{"compound": "Ag3AsS3", "space_group": "C2/c", "system": "-3% uniaxial strain along [001], other dimensions held", "method": "r²SCAN", "⟨dNN⟩ [angstrom]": 2.354, "shortest Ag nearest-neighbour distance [angstrom]": 2.447, "distance from silver to the furthest atom in its first coordination sphere [angstrom]": 2.572}
{"compound": "InAlN₂", "space_group": "R3̄m, No. 166", "system": "fixed ScAlN₂ cell", "method": "GGA-PBE", "⟨dNN⟩ [angstrom]": 2.110, "avg. NN distance at the In site (6 neighbors) [angstrom]": 2.257}
{"compound": "Cd2SeTe", "space_group": "R-3m", "system": "on the lattice of Sn2SeTe", "method": "GGA-PBE", "⟨dNN⟩ [angstrom]": 3.082, "avg. NN distance at the Cd site (6 neighbors) [angstrom]": 3.117}
{"compound": "IrCoSi2", "space_group": "P21", "system": "+2% uniaxial strain along [100], other dimensions held", "method": "GGA-PBEsol", "⟨dNN⟩ [angstrom]": 2.374, "shortest Co nearest-neighbour distance [angstrom]": 2.334, "distance from cobalt to the furthest atom in its first coordination sphere [angstrom]": 2.914}
{"compound": "Cr3Si", "space_group": "Pm-3n", "system": "+6.75% shear strain between [110] and [001]", "method": "GGA-PBEsol", "⟨dNN⟩ [angstrom]": 2.287, "shortest Si nearest-neighbour distance [angstrom]": 2.453, "distance from silicon to the furthest atom in its first coordination sphere [angstrom]": 2.539}
{"compound": "Co₃O₄", "space_group": "Fd3̄m, No. 227", "system": "shear strain of +5.4% between the [001] and [110] directions", "method": "GGA-PBE", "⟨dNN⟩ [angstrom]": 1.922, "shortest Co nearest-neighbour distance [angstrom]": 1.918, "distance from cobalt to the furthest atom in its first coordination sphere [angstrom]": 1.945}
{"compound": "Si₇C", "space_group": "Amm2, No. 38", "system": "-3.6% biaxial strain in (001), no Poisson relaxation", "method": "r²SCAN", "⟨dNN⟩ [angstrom]": 2.096, "shortest Si nearest-neighbour distance [angstrom]": 1.950, "distance from silicon to the furthest atom in its first coordination sphere [angstrom]": 2.332}
{"compound": "Ba₃Al₂Si₂", "space_group": "Immm, No. 71", "system": "+1% biaxial strain in (001), no Poisson relaxation", "method": "r²SCAN", "⟨dNN⟩ [angstrom]": 2.989, "shortest Al nearest-neighbour distance [angstrom]": 2.563, "distance from aluminum to the furthest atom in its first coordination sphere [angstrom]": 2.602}
{"compound": "ZrAl₅C₆", "space_group": "C2/m, No. 12", "system": "shear strain of +4.5% between the [010] and [001] directions", "method": "r²SCAN", "⟨dNN⟩ [angstrom]": 2.121, "shortest C nearest-neighbour distance [angstrom]": 2.083, "distance from carbon to the furthest atom in its first coordination sphere [angstrom]": 2.249}
{"compound": "Ti₂WMoS₈", "space_group": "P3m1, No. 156", "system": "shear strain of +1.2% between the [11̄00] and [112̄0] directions", "method": "rev-vdW-DF2", "⟨dNN⟩ [angstrom]": 2.417, "shortest S nearest-neighbour distance [angstrom]": 2.408, "distance from sulfur to the furthest atom in its first coordination sphere [angstrom]": 2.435}
{"compound": "thortveitite-type In2Ge2O7", "space_group": "C2/m", "system": "+2% uniaxial strain along [010], other dimensions held", "method": "GGA-PBEsol", "⟨dNN⟩ [angstrom]": 1.832, "shortest In nearest-neighbour distance [angstrom]": 2.147, "distance from indium to the furthest atom in its first coordination sphere [angstrom]": 2.216}
{"compound": "MoSiC₂", "space_group": "P4̄m2, No. 115", "system": "+3% biaxial strain in (001), no Poisson relaxation", "method": "GGA-PBEsol", "⟨dNN⟩ [angstrom]": 1.976, "shortest Mo nearest-neighbour distance [angstrom]": 2.051, "distance from molybdenum to the furthest atom in its first coordination sphere [angstrom]": 2.051}